First-principles data

crystal	case	functional	remark	result
perovskite-type CaTiO3 in which zirconium replaces 7 of the titanium atoms in 8 formula units	single quasirandom supercell with P-1 symmetry at zero stress	r2SCAN+rVV10	not checked against measurements	mean Ca–X distance (X = bonded atom) 2.440 Å; shortest Ca bond length 2.299 Å; effective coordination number (ECoN) of Ca 6.4; largest calcium shift from the ideal position 0.35 Å; mean Zr–X distance (X = bonded atom) 2.093 Å; shortest Zr bond length 2.075 Å
H/Ge(100)-(2×1) with H-Ge-Ge-H dimers	etch step (*Ge)2GeF2 + HF(g) + H2O(g) → (*Ge)GeF3 + *GeH + H2O(g) (HF breaking the Ge-Ge back bond, with H2O as the proton's relay; once the site has reacted with 1 HF), in-plane cell area of 1.28 nm²	RPBE//r2SCAN+rVV10	not checked against measurements	pre-reaction coadsorption energy of the two molecules (negative values indicate binding) -0.30 eV; E_rxn (non-interacting products minus non-interacting reactants) 0.29 eV; reaction energy from separated reactants to adsorbed products 0.27 eV; energy required to desorb the volatile reaction product 0.02 eV